Simulation summary

Task: estimate the PBEsol on HSE06 geometries result for a C dangling bond (backed by three Si, a C adatom on the hollow site) (charge -1; 0.4 Å into the amorphous SiO2 from the interface at the Si face (0001) of 4H-SiC; nearest its centre are C at 0.0 Å, Si at 1.9 Å and Si at 1.9 Å) in a stack of SiO<sub>2</sub> on the polar planes of SiC (4H polytype, model 4) (remark: atoms' shifts narrowly missed their lab check; one small model of the interface).
Answer: initial-state O 1s binding-energy shift caused by the defect (mean over 2 atoms 3.6 Å from the defect's centre, the lower in value of 2 sorts there) -0.54 eV, initial-state O 1s binding-energy shift caused by the defect (one atom 3.6 Å from the defect's centre, the higher in value of 2 sorts there) -0.47 eV, initial-state O 1s binding-energy shift caused by the defect (one atom 3.7 Å from the defect's centre) -0.48 eV, initial-state Si 2p binding-energy shift caused by the defect (one atom 3.7 Å from the defect's centre) -0.56 eV, initial-state Si 2p binding-energy shift caused by the defect (one atom 3.8 Å from the defect's centre) -0.53 eV and initial-state C 1s binding-energy shift caused by the defect (one atom 3.8 Å from the defect's centre) -0.61 eV

Task: estimate the PBEsol on HSE06 geometries result for an O vacancy (charge 0; 0.5 Å into the amorphous SiO2 from the interface; nearest its centre are Si at 1.3 Å, Al at 1.5 Å and O at 2.5 Å) in a stack of amorphous Al<sub>2</sub>O<sub>3</sub> on an amorphous SiO<sub>2</sub> substrate (remark: atoms' shifts narrowly missed their lab check; one small model of the interface).
Answer: initial-state O 1s binding-energy shift caused by the defect (one atom 2.6 Å from the defect's centre, the highest in value of 3 sorts there) 0.20 eV, initial-state O 1s binding-energy shift caused by the defect (one atom 2.7 Å from the defect's centre) 0.01 eV, initial-state O 1s binding-energy shift caused by the defect (one atom 2.9 Å from the defect's centre, the lower in value of 2 sorts there) 0.02 eV, initial-state O 1s binding-energy shift caused by the defect (one atom 2.9 Å from the defect's centre, the higher in value of 2 sorts there) 0.22 eV, initial-state Al 2p binding-energy shift caused by the defect (one atom 3.2 Å from the defect's centre) -0.06 eV and initial-state Al 2p binding-energy shift caused by the defect (one atom 3.3 Å from the defect's centre) 0.03 eV

Q: What does PBEsol on HSE06 geometries give for an O vacancy (charge 0; 0.6 Å into the amorphous ZrO2 from the interface; nearest its centre are Al at 1.8 Å, Zr at 2.0 Å and Zr at 2.2 Å) in a stack of amorphous ZrO2 on amorphous Al2O3 (remark: atoms' shifts narrowly missed their lab check; one small model of the interface)?
A: The initial-state O 1s binding-energy shift caused by the defect (one atom 2.6 Å from the defect's centre) is 0.14 eV, the initial-state O 1s binding-energy shift caused by the defect (one atom 2.7 Å from the defect's centre) is 0.07 eV, the initial-state O 1s binding-energy shift caused by the defect (one atom 2.8 Å from the defect's centre) is 0.06 eV, the initial-state O 1s binding-energy shift caused by the defect (one atom 2.9 Å from the defect's centre) is 0.05 eV, the initial-state Zr 3d binding-energy shift caused by the defect (one atom 3.1 Å from the defect's centre) is 0.00 eV and the initial-state O 1s binding-energy shift caused by the defect (one atom 3.6 Å from the defect's centre) is -0.02 eV.

Task: estimate the PBEsol on HSE06 geometries result for a Si dangling bond (backed by three O) (charge 0; spin moment 1 μB; 3.1 Å into the amorphous SiO2 from the interface; nearest its centre are Si at 0.0 Å, O at 1.6 Å and O at 1.6 Å) in a stack of SiO2 on Si(001) (remark: atoms' shifts narrowly missed their lab check; one small model of the interface).
Answer: initial-state O 1s binding-energy shift caused by the defect (one atom 3.5 Å from the defect's centre) 0.01 eV, initial-state O 1s binding-energy shift caused by the defect (one atom 3.7 Å from the defect's centre) 0.01 eV, initial-state O 1s binding-energy shift caused by the defect (mean over 2 atoms 3.8 Å from the defect's centre) 0.01 eV, initial-state O 1s binding-energy shift caused by the defect (mean over 3 atoms 3.9 Å from the defect's centre) 0.00 eV and initial-state O 1s binding-energy shift caused by the defect (one atom 4.0 Å from the defect's centre) -0.01 eV